Computed values

ωB97M-V with measured sublimation enthalpies predicts that the reaction Ir(CH2CHCH2)3(g) → Ir(s) + 2 CH2CCH2(g) + 3/2 C2H2(g) + 2 H2(g) (remark: this method missed its lab check) has a reaction enthalpy at 298 K of 4.98 eV.
r2SCAN + T-matrix and Boltzmann transport gives Mn on C's site in 4H-SiC (space group P63mc) (4H polytype, quasi-cubic (k) C site, charge +2, 3 unpaired electrons, Mn relaxed off the site, like an interstitial beside a vacancy, no free-carrier scattering, averaged over directions) (remark: this method missed its lab check on dopants that give free carriers; the defect's scattering is probably a little low; leaves out scattering by the defect's spin or reorientation) a critical defect concentration for a 10% drop in κ_L at 300 K of 1.8e+18 per cm³ and a critical defect concentration for a 50% drop in κ_L at 300 K of 3.2e+19 per cm³.
HSE06 on r2SCAN geometries predicts that an O atom (bonded to 1 In and 3 Zn; to 1 In and 2 Zn without the defect; 3.38 Å from the defect) at interstitial H (charge +1; as a hydroxyl; nearest metals Zn at 2.5 Å, Zn at 2.7 Å, In at 2.7 Å, Zn at 2.7 Å and Ga at 2.8 Å) in In-Ga-Zn oxide (amorphous, 1:3:6 metal atomic ratio) (remark: such values missed their lab check; a learned potential made the glass; includes a lasting rearrangement of the glass) has a C_Q(¹⁷O) of 2.31 MHz.
r²SCAN gives a molybdenum dopant on an aluminum site (MoAl) in Al7BN8 (space group Cm) (alloy with ordered site occupancy, 4b crystallographic site with 4 adjacent nitrogen atoms, 1.90 Å away on average) a QTAIM charge of the Mo atom with the defect in the +3 charge state of 2.31 e, a QTAIM charge of the Mo atom with the defect in the +2 charge state of 2.07 e, a QTAIM charge of the Mo atom with the defect in the +1 charge state of 1.81 e and a QTAIM charge of the Mo atom with the defect in the -2 charge state of 0.62 e.
rev-vdW-DF2 predicts that the surface step CHC(C)O* + O* → CC(C)O* + OH* on the (111) face of molybdenum (remark: this method missed its lab check) has an E_a relative to separately adsorbed reactants of 1.84 eV.
r2SCAN+rVV10 predicts that a free-standing (101) film of 8 cation layers cut from polar orthorhombic (Pca21) HfO2 (polar axis c, with 4 H2O taken up on each face per 36 Å² cell) (remark: not checked against measurements; it may have no barrier to the lower form; only metastable) has an average Bader charge on the cations of cation plane 7, counting from the surface with positive polarization charge of 2.67 e and an average Bader charge on the cations of cation plane 8, counting from the surface with positive polarization charge of 2.69 e.
r2SCAN with a full core hole gives an O atom (neighbours Zn at 1.91 Å (which has 4 O), In at 2.10 Å (5 O), Zn at 2.10 Å (4 O), In at 2.22 Å (5 O)) in amorphous InGaZnO4 of low density (5.24 g/cm³) (defect-free, quenched sample 4, 1 eV broadening, energy scale calibrated to ZnO's measured peak) (remark: not checked against measurements; a learned potential made the glass) an O K-edge XANES peak height (absolute cross section, peak 1 of 3) of 1.05 Mb, a σ_abs at O K-edge peak 2 of 3 of 0.86 Mb and an O K-edge XANES peak cross-section (peak 3 of 3) of 0.42 Mb.
ωB97X-D3(BJ) gives the gas-phase reaction Al(CH3CH(CH3)O)(CH3)2 + Si(OH)(OSiH3)3 → Al(CH3)2(OH) + Si(OSiH3)3(OCH(CH3)2) (second reactant: a molecular model of a lone silanol; surface modeled: silica) a molar reaction entropy Δ_rS at T = 298 K and p = 1 bar of -25.0 J/(mol K) and a change in zero-point energy on reaction of 0.9 kJ/mol.
optB88-vdW//rev-vdW-DF2 gives Si/Ti-terminated Ti5Si3(0001) with adsorbed CH2C (remark: the same calculation in rev-vdW-DF2 missed its lab check; the program warned about an electronic state) an E_form using CH4 gas and H2 gas as references of 1.35 eV.
r2SCAN+rVV10 gives the nonpolar Pbcn phase of HfO2 with 6.25% cation-site Ta and 3.12% anion-site N substitution (σ = 0, single SQS configuration, Hf30Ta2O62N2) (remark: not checked against measurements) a shortest cell edge in the pseudocubic setting of 4.893 angstrom, an intermediate-length cell edge in the pseudocubic setting of 5.194 angstrom and a longest pseudocubic axis of 5.714 angstrom.
transition-state theory on r2SCAN+rVV10 (no better than guessing on published processes) predicts that the initial uptake of tricarbonyl(trimethylenemethane)ruthenium after the inhibitor butanethiol (100 Pa; a layer with a one-molecule gap in each cell wherever it stays) on (100)-oriented Cu2O carrying 5.6 OH/nm² in bridge sites (simulating copper's native oxide) relative to an amorphous SiO2 substrate carrying 4.1 OH/nm² (partial pressure of the precursor: 10 Pa) (remark: this method missed its lab check on sticking probabilities; first steps on ideal surfaces, not a film's selectivity; one patch of a glass that a learned potential made; the reference surface relaxed to a lower form; the slab has a lower form; this approach missed its lab check on selectivity; uptake on oxidised Cu may be too low) has a base-10 logarithm of the oxidized-Cu-to-SiO2 uptake rate ratio at 150 °C of -37.1.
PBE0-D3(BJ)/SMD//B3LYP-D4 gives the cleavage of the Si–Ge bond by aqueous F⁻ in the SiF3-GeH3 cluster model of SiGe (associative attack at 1 molar etchant, with 3 more water molecules included explicitly) (remark: this method missed its lab check) a G_rel of the 4th TS (2 hydrogen transfers, 25 °C, zero at separated reactants) of 7.2 kJ/mol and a free energy of the product complex with respect to the isolated reactants at 25 °C of -99.3 kJ/mol.
optB88-vdW//r2SCAN+rVV10 gives the reaction O-H* + MoOCl4 → O-MoOCl3* + HCl at a full inhibitor layer of bis(dimethylamino)dimethylsilane (bound by SiMe2(NMe2)2 + H* → SiC4H12N* + C2H7N; 1.8 per nm²), less one molecule per cell, on amorphous Al2O3 with 7.2 OH per 100 Å² of surface (cell footprint 1.11 nm²) (remark: not checked against measurements; one patch of a glass that a learned potential made; other bonds change too; the slab has a lower form) a reaction energy before product desorption, relative to the separated reactants of -1.86 eV and a reaction energy between isolated reactants and isolated products of -1.35 eV.
r²SCAN gives an O atom (bonded to 1 In and 2 Ga; 2.72 Å from the defect) at an O vacancy holding two H (charge +2; as one H on metal and a hydroxyl; the missing O was bonded to 4 Ga; nearest metals Ga at 1.8 Å, Ga at 2.0 Å, Ga at 2.2 Å, Ga at 2.2 Å and Ga at 3.3 Å) in amorphous oxide of In and Ga in the atomic ratio 1:2 (remark: not checked against measurements; a learned potential made the glass; without the cell's charged background, about 0.2 eV higher per unit of positive charge; with the core hole its sign may differ) an initial-state oxygen 1s core-electron binding energy minus its mean value in the film without defects of 0.24 eV and an O 1s binding energy shift in the initial-state approximation, relative to the same atom without the defect of -0.15 eV.
HSE06+D3(BJ)//r2SCAN+rVV10 gives 4 Sb atoms clustered on an α-cristobalite SiO2(101) surface having 4.9 single surface hydroxyls (one OH per Si) per nm² (lowest-energy isomer identified, without surface reaction) (remark: the same calculation in r2SCAN+rVV10 missed its lab check) an energy released per atom when isolated adatoms aggregate into the cluster (positive if exothermic) of 2.17 eV, a binding energy per atom relative to free atoms (positive = bound) of 2.47 eV and a fragmentation energy, N → 2 + 2 atoms, both fragments adsorbed of 3.13 eV.
PBEsol on r2SCAN geometries gives glide on (111) with slip vector 1/2[1-10] in cobalt disilicide (space group Fm-3m) (slip plane in the smaller of the interplanar spacings, 0.77 Å) (remark: not checked against measurements) an unstable SFE with both in-plane and out-of-plane relaxation of 2428 mJ/m².
r²SCAN gives an excess Mo atom in non-crystalline Ru50Zr50 (seeded in the largest open-volume sites and relaxed, site-averaged) (remark: this method missed its lab check; a learned potential made the glass; some hops end in hardly any well; other atoms move most in some hops; some hops don't start from their lowest state; single hops understate the barrier to diffusion) a minimum single-hop barrier of 0.98 eV.
r²SCAN predicts that the 4H polytype of SiC (P6₃mc) with bismuth substituted for 2.08% of its silicon atoms (1.0×10²¹ dopants per cm³) (dopants: neutral and periodic, site: quasi-cubic, neighbors: 4 C, lattice: undoped r2SCAN, site symmetry: 3m, SOC: off) (remark: not checked against measurements; another form is close in energy, and other methods may prefer it; its carriers are neither clearly free nor bound) has a doping-induced valence band edge shift (aligned at the host cores) of -0.025 eV, a Bloch spectral weight of the VB edge of 97 %, a Bi contribution to the valence band maximum of 0.7 %, an energy of the minority-spin valence band edge relative to the majority-spin edge of 0.003 eV, a CBM shift upon doping, with host-core alignment of -0.095 eV and a Bloch spectral weight of the CB edge of 94 %.
r²SCAN predicts that an O atom (neighbours Ga at 1.89 Å (which has 5 O), Ga at 2.00 Å (6 O), In at 2.12 Å (4 O), Ga at 2.25 Å (6 O); 4.35 Å from the defect) at an O vacancy holding one H (charge 0; as H on metal; the missing O was bonded to 3 Ga; nearest metals Ga at 1.8 Å, Ga at 1.9 Å, Ga at 2.2 Å, Ga at 3.3 Å and In at 3.9 Å) in amorphous In-Ga oxide (In:Ga = 1:5) (remark: a learned potential made the glass; the structure isn't a minimum in HSE06; this form is never the stable one in HSE06) has a N_s↑ − N_s↓ in the atom's PAW sphere of 0.010 electrons and an atomic p spin population (PAW sphere) of 0.093 electrons.
r2SCAN with HSE06 band edges gives Ag on Ga's site in alpha-Ga2O3 (space group R-3c) (remark: less sure for a partly filled d or f shell; the host's gap may be too narrow) a (2+/+) charge transition level above the VBM of 1.16 eV, a (2+/+) charge transition level below the CBM of 3.47 eV, a (+/0) charge transition level above the VBM of 1.59 eV, a (+/0) charge transition level below the CBM of 3.05 eV, a (0/-) charge transition level above the VBM of 2.78 eV and a (0/-) charge transition level below the CBM of 1.85 eV.
CCSD(T)//ωB97X-D3(BJ) gives the gas-phase DEA reaction IrOF3 + e⁻ → IrOF2 + F⁻ (remark: not checked against measurements; some of this molecule's thresholds have a large triples correction) a thermodynamic energy threshold E_thr at 0 K of -0.38 eV.
r²SCAN predicts that the neutral vacancy (VHf) in hafnium (space group P63/mmc) (remark: not checked against measurements) has a defect formation energy of 2.52 eV.
LAK on r2SCAN geometries gives an In atom (bonded to 6 O; 2.46 Å from the defect) at interstitial H (charge +1; as a hydroxyl; nearest metals Ga at 2.4 Å, In at 2.5 Å, Ga at 2.5 Å, Zn at 2.6 Å and Ga at 2.9 Å) in amorphous In-Ga-Zn oxide (In:Ga:Zn = 2:2:1) (remark: such values missed their lab check, which had only other elements; a learned potential made the glass) a ¹¹⁵In NMR quadrupolar coupling parameter C_Q of -193 MHz.
HSE06-D3(BJ)//r2SCAN+rVV10 gives the reaction BH3(g) → BH2* + H* (dissociative adsorption) at the two atoms of one dimer (bare Si and bare Si) on otherwise Br-terminated Si(001)-(2×1) (cell cross-section 2.36 nm² parallel to the surface) (remark: not checked against measurements) an energy change on going from the separated reactants to the product of -2.28 eV.